Relaxed structures from a DFT study of the gas-phase protolysis Ru(C2H5)Cp(CO)2 + CH3SH → Ru(C2H5)(CH3S)(CO)2 + CpH

They can include metastable forms and fragments. Learned potentials proposed many of the starting structures.

A free molecule (5 C, 8 H, 2 O, 1 Ru and 1 S atoms, singlet), relaxed in ωB97X-D3(BJ):
17
pbc="F F F"
Ru 0.173 0.705 0.295
C 0.481 -1.023 1.31
H 0.388 -1.898 0.654
H 1.357 -1.113 1.964
C -0.796 -0.623 2.006
H -1.193 0.41 1.65
H -1.654 -1.27 1.779
H -0.695 -0.459 3.087
C -0.986 0.04 -2.85
H -1.874 -0.096 -3.483
H -0.331 -0.834 -2.98
H -0.455 0.943 -3.179
S -1.534 0.171 -1.129
C 1.319 1.642 1.485
O 2.009 2.24 2.176
C 1.484 0.638 -0.999
O 2.308 0.525 -1.787

The products' complex (10 C, 14 H, 2 O, 1 Ru and 1 S atoms, singlet), relaxed in ωB97X-D3(BJ):
28
pbc="F F F"
Ru 0.789 -0.162 0.323
C 1.451 -2.108 0.128
H 2.501 -2.308 0.377
H 1.163 -2.599 -0.805
C 0.483 -2.313 1.254
H -0.053 -1.321 1.579
H -0.397 -2.911 0.98
H 0.931 -2.642 2.202
C -2.397 1.68 0.233
H -3.379 1.638 -0.241
C -1.23 2.433 -0.344
H -1.397 3.525 -0.283
C -0.094 2.071 0.584
H 0.817 2.668 0.65
C -0.598 1.286 1.611
H -0.125 1.158 2.587
C -2.035 1.049 1.364
H -2.67 0.418 1.988
C 1.61 0.613 -1.148
O 2.101 1.072 -2.075
C 2.246 0.223 1.479
O 3.158 0.441 2.136
C -0.3 -1.252 -2.743
H -1.108 -1.712 -3.33
H 0.089 -0.397 -3.316
H 0.503 -1.995 -2.634
S -1.003 -0.741 -1.156
H -1.054 2.184 -1.401
